Calculated properties

At the HSE06 level, Au2 F12 Zn1 (space group #15) shows a computed smallest valence-to-conduction band separation at the same k-point of 4.01 eV, a computed band gap with SOC of 4.01 eV and a computed SOC-corrected minimum direct gap of 4.01 eV.

At the HSE06 level, Ni1 Rb2 S4 W1 (space group #70) shows a computed smallest valence-to-conduction band separation at the same k-point of 1.95 eV, a computed band gap with SOC of 1.58 eV and a computed SOC-corrected minimum direct gap of 1.94 eV.

According to HSE06, Ca7IrN6 (space group Ibam) has a computed smallest valence-to-conduction band separation at the same k-point of 1.27 eV.

At the HSE06 level, Cr3 Mg2 S8 Y1 (space group #166) shows a computed smallest valence-to-conduction band separation at the same k-point of 2.72 eV.

At the r2SCAN+rVV10 level, K2ZnI2Br2 (space group Ama2) shows a computed smallest valence-to-conduction band separation at the same k-point of 4.23 eV and a computed band gap with SOC of 3.97 eV.

At the r²SCAN level, C2 K1 O6 Tb1 (space group #15) (remark: 4f levels left out) shows a computed smallest valence-to-conduction band separation at the same k-point of 4.92 eV.

According to HSE06, Tl2Sr2NpO6 (space group C2/m) has a computed smallest valence-to-conduction band separation at the same k-point of 3.55 eV.

According to HSE06, Mg3 O4 Zn1 (space group #221) has a computed smallest valence-to-conduction band separation at the same k-point of 5.29 eV and a computed band gap with SOC of 4.21 eV.

At the r2SCAN+U level, CsAcW2O7 (space group P4/mmm) shows a computed smallest valence-to-conduction band separation at the same k-point of 1.98 eV and a computed band gap with SOC of 1.65 eV.

At the r²SCAN level, Cu1 Dy3 S7 Sn1 (space group #173) (remark: 4f levels left out) shows a computed smallest valence-to-conduction band separation at the same k-point of 1.83 eV, a computed band gap with SOC of 1.82 eV and a computed SOC-corrected minimum direct gap of 1.82 eV.

According to HSE06, Ca2 O6 Ta1 Y1 (space group #7) has a computed smallest valence-to-conduction band separation at the same k-point of 6.20 eV, a computed band gap with SOC of 6.08 eV and a computed SOC-corrected minimum direct gap of 6.15 eV.

At the HSE06 level, Bi1 Cl1 O3 Se1 (space group #62) shows a computed smallest valence-to-conduction band separation at the same k-point of 5.11 eV, a computed band gap with SOC of 4.06 eV and a computed SOC-corrected minimum direct gap of 4.12 eV.

According to r2SCAN+rVV10, TeClF3 (space group P41) has a computed smallest valence-to-conduction band separation at the same k-point of 4.32 eV and a computed band gap with SOC of 3.90 eV.

At the r2SCAN+U level, As1 Ni1 O6 Zn2 (space group #15) shows a computed smallest valence-to-conduction band separation at the same k-point of 1.12 eV.

When CdSnO3 (R-3) is measured, the band gap is 3.07 eV (ilmenite). At the HSE06 level, ilmenite cadmium metastannate shows a computed smallest valence-to-conduction band separation at the same k-point of 2.87 eV, a computed band gap with SOC of 2.79 eV and a computed SOC-corrected minimum direct gap of 2.87 eV.

According to HSE06, Am1 Fr2 O12 Te3 (space group #166) has a computed smallest valence-to-conduction band separation at the same k-point of 3.23 eV.